Calculations on AgCs2F6Ga (R-3m) with HSE06+D3 yield an E_form of -2.60 eV/atom.